{"compound": "oxygen on Pt(111) at +1% strain", "method": "r2SCAN (VASP, four layers)", "adsorption energy of atomic oxygen at 1/4 monolayer coverage [eV]": -1.29, "adsorption energy of oxygen on increasing the coverage from 1/4 to 1/2 ML [eV]": -0.779, "ΔΦ at 1/4 ML [eV]": 0.12}
{"compound": "Si migration along O-Si⁴⁺-O at the Si(111)/SiO2 interface (model A, around site 1, Si-O-Si angles 117° and 117°)", "method": "PET-MAD (a learned potential)", "ΔEf referenced to the same atom in the Si crystal [eV]": 3.83, "energy barrier for the hop [eV]": 0.82}
{"compound": "O adsorbed on monolayer W on Pt(111) under +2.4% strain", "method": "PET-MAD (a learned potential)", "adsorption energy of atomic oxygen at 1/4 monolayer coverage [eV]": -5.50, "adsorption energy of oxygen on increasing the coverage from 1/4 to 1/2 ML [eV]": -5.66, "adsorption energy E_ads of the O added between 1/2 and 1 ML [eV]": -4.93, "O–surface stretching frequency at 1/4 ML [1/cm]": 506}
{"compound": "O/Ru(0001) system after a total O2 exposure of 300 L at T = 600 K", "method": "kinetic Monte Carlo on the mean of r2SCAN and BEEF-vdW", "surface coverage of O atoms [ML]": 0.79}
{"compound": "a Σ5(310) grain boundary in Mo with O in hole 1 and C in hole 3 and C for its tight atom", "method": "r2SCAN meta-GGA", "grain boundary segregation energy per defect [eV]": -1.78, "excess volume [Å]": 1.31, "specific resistance [fΩ m²]": 2.623}
{"compound": "a (10-14) grain boundary in Ru with Cl in hole 2", "method": "PET-MAD (a learned potential)", "grain boundary segregation energy per defect [eV]": -2.02, "GB energy [J m-2]": 0.38, "excess volume [Å]": 0.611}
{"compound": "Cu Σ11(332) GB with a vacancy at the compressed site", "method": "PET-MAD (a learned potential)", "grain boundary segregation energy per defect [eV]": -1.19, "GB energy [J m-2]": 0.768, "excess volume [Å]": 0.221}
{"compound": "a Σ3(112) grain boundary in Mo with C in hole 3", "method": "PET-MAD (a learned potential)", "grain boundary segregation energy per defect [eV]": -0.739, "GB energy [J m-2]": -0.383, "excess volume [Å]": 0.225}
{"compound": "Co Σ5(210) grain boundary with C at interstitial site 1", "method": "PET-OMATPES (a learned potential)", "grain boundary segregation energy per defect [eV]": -0.78, "GB energy [J m-2]": 0.591, "excess volume [Å]": 0.354}
{"compound": "O hopping along Si⁰-Si²⁺-CH2(for O) at a Si(001)/SiO2 interface, model A (entry 12: Si-Si 2.33 Å, Si-O-Si 138°)", "method": "HSE06 (VASP, on a learned potential's structure, mesh: 3)", "energy change ΔE of the diffusion jump [eV]": 1.23, "energy barrier for the hop [eV]": 3.31}
{"compound": "B substituting for Si in plane 3 (site 3, 4 Si neighbors) at the a-Zr0.50Si0.50/Si interface, sample 1", "method": "r2SCAN (VASP, relaxed)", "bulk-to-site segregation energy [eV]": -0.175, "change in electron Schottky barrier height [eV]": 0.489, "dopant-induced volume change [Å^3]": -12.0}
{"compound": "formation of H3Ge–BCl–Cl by insertion of BCl into H3Ge–Cl", "method": "MP2 (PySCF, basis: jun-cc-pV(Q+d)Z)", "E_bind of the complex [kJ/mol]": 9.83, "ΔE‡_ins [kJ/mol]": 31.31, "ΔE of reaction [kJ/mol]": -289.88}